1. regular Si-Si bond with added H and OH near the interface of SiO2 on Si0.75Ge0.25(001) strained to Si, 1.6 Å deep in Si0.75Ge0.25, measured from interface 1: HISS (remark: one site in one model; a lower structure may be missing; its depth differs with its charge; not checked against measurements) binding energy (positive if bound) relative to a free H atom and a free OH radical (charge +2 before and after) 6.27 eV, binding energy (positive if bound) relative to a free H atom and a free OH radical (charge +1 before and after) 6.02 eV, binding energy (positive if bound) relative to a free H atom and a free OH radical (charge 0 before and after) 5.46 eV, binding energy (positive if bound) relative to a free H atom and a free OH radical (Fermi level at the VBM of Si0.75Ge0.25) 5.46 eV, binding energy (positive if bound) relative to a free H atom and a free OH radical (Fermi level at mid-gap of Si0.75Ge0.25) 5.46 eV, binding energy (positive if bound) relative to a free H atom and a free OH radical (Fermi level at the CBM of Si0.75Ge0.25) 5.46 eV
2. fluorine-terminated m-ZrO2(-111) with a F surface density of 18.0 nm⁻², ligand transfer F* + SiCl(CH3)3 → Cl* + SiF(CH3)3, which hands Cl to a top Zr atom (originally bonded to 5 F and 3 O), 1.33 nm^2 surface supercell: HSE06-D3(BJ)//r2SCAN+rVV10 (remark: not checked against measurements; the starting site has a lower form; the surface is metastable, as it has a lower form) energy of adsorption before the reaction step (negative if bound) -0.71 eV, energy change from the separated reactants to the products as adsorbed, desorption not included -0.67 eV, ΔE (separated reactants → separated products, most stable surface structure found) -0.02 eV
3. HfO2 [Pca21], Ta on Hf's site next to Zr on Hf's site, charge 0, spin 1/2, about C1 symmetry, nucleus: Hf with 7 O at 2.04 to 2.25 Å, 3.52 Å from the atom with the most spin: HSE06 (remark: hardly checked against measurements for such a metal; the electron may be partly the host's own; the isotropic part lacks core polarization) isotropic hyperfine coupling constant of ¹⁷⁷Hf 10.2 MHz, dipolar ¹⁷⁷Hf hyperfine coupling constant T (A∥ = a_iso + 2T) -0.30 MHz
4. a Si vacancy with added 3 H near the interface of nitrided SiO2 on 4H-SiC(11-20), 2.2 Å into the 4H-SiC from interface 1: HISS (remark: one site in one model; the defect moves or rebonds away from this site; includes a wider rearrangement of the stack; not checked against measurements) total binding energy with respect to 3 isolated H atoms (positive = stable), with the charge state held at +1 11.10 eV, total binding energy with respect to 3 isolated H atoms (positive = stable), with the charge state held at 0 12.32 eV, binding energy (positive if bound) relative to 3 free H atoms (Fermi level at mid-gap of 4H-SiC) 12.24 eV